Computed values

Bi2SbS2 (#12) (+1.5% (001) biaxial strain) was studied in PBEsol, where its density of states within about 0.2 eV of the Fermi level equals 0.079 states/eV per atom, its energy relative to the unstrained cell equals 1.693 meV/atom and its mean in-plane stress, positive in tension equals 0.767 GPa. dolomite-type CdMgC2O6 (#148) (uniaxial strain ∥ [11-20]: -3%) was studied in PBEsol (remark: doubtful), where its mean electron mass equals 0.90 electron masses. Within v2-sregTM, BiNiNb2 (#11) (+0.5% (010) biaxial strain) is found to have a density of states within about 0.2 eV of the Fermi level of 0.841 states/eV per atom. Be2SrCs2F8 (#166) was studied in r²SCAN0, where its calculated band gap equals 10.33 eV. Within r2SCAN, CdH12TeO9 (#146) (at p = 1.5 GPa) is found to have a calculated smallest direct gap of 4.927 eV. Within HSE06+D3(BJ), SnPtHfS6 (#8) is found to have a calculated smallest direct gap of 2.309 eV. Within PET-OMat-S (machine-learned potential), Zr6CrSb2 (P-62m) is found to have an energy of formation of -0.43 eV per atom. Within vdW-DF-C09, C2INO (#2) is found to have a mean electron mass of 2.16 electron masses. Within r²SCAN+D3(BJ), C10H8BrN3O2 (P21/m) (-1% biaxial strain in the (001) plane) is found to have a longest distance from N to its first shell of neighbours of 1.432 Å. Within PBEsol, Hg3Mg2S5 (#119) is found to have a median energy of the optical transitions of 4.643 eV. MnCu2Zn (P4/mmm) (-0.5% biaxial strain in the (001) plane) was studied in BEEF-vdW, where its net moment equals 0.00 μB per atom. Within MACE-MPA-0 (machine-learned potential), AuCsS2O8 (#2) is found to have an energy of formation of -1.41 eV per atom.